compound, symmetry, method, m_n* at 16° to the bc-plane normal [m₀], effective electron mass at 8° to the [1−11] direction [m₀], effective electron mass at 29° to the [011] direction [m₀]
C14H8Cl2, P-1, r²SCAN+rVV10, 1.7, 3.1, 7.7